Computed values

According to r²SCAN shifted to the HSE06 gap, Rb2Pu3VO12 in P1 has a long-wavelength refractive index of 1.98, an ε∞ of 3.91, a real refractive index (589 nm) of 2.07, a long-wavelength birefringence of 0.139, a birefringence at 589 nm of 0.196 and a lowest photon energy with direct absorption coefficient α_dir ≥ 1 μm⁻¹ of 2.70 eV.
At the r²SCAN+rVV10 shifted to the HSE06 gap level, CsBaPS4 in Pnma shows a long-wavelength refractive index of 2.07, an ε∞ of 4.29, a real refractive index (589 nm) of 2.14, a long-wavelength birefringence of 0.023, a birefringence at 589 nm of 0.031 and an Abbe value of 23.